Calculated properties

When the point defect Fe_In in Ga1 In1 O4 Zn1 (R3m, no. 160) (BTE-RTA, 300 K, ordered host, q = 0, spin moment 5 μB per defect, n_def = 1 × 10²⁰ cm⁻³) is calculated with HSE06 (partly with r2SCAN force constants) + T-matrix and Boltzmann transport (remark: the same calculation in r2SCAN missed its lab check; leaves out scattering by the defect's spin or reorientation; the real, disordered material conducts heat much less well), the upper cutoff frequency for 50% of the cumulative phonon thermal conductivity is 1.8 THz and the phonon mean-free-path threshold below which 50% of heat conduction occurs is 180 nm.
When bis(2,4-dimethylpentadienyl)ruthenium adsorbed on amorphous WO3 with 4.1 OH per nm² (a model of tungsten's native oxide) (1.46 nm² cell) is calculated with r2SCAN+rVV10 (remark: not checked against measurements; one patch of a glass that a learned potential made), the molecular adsorption energy (negative if bound) is -1.21 eV.